Simulation summary

Within r2SCAN, the Mn-Ru pair (Mn on Cu's site and Ru on Cu's site) in Cu [Fm-3m] (108-site supercell, 2.50 Å apart, on lattice sites 2.53 Å apart, sharing 4 host neighbours) is found to have a minimum Ru-Cu distance of 2.56 Å and a displacement of Ru from the ideal lattice site of 0.01 Å.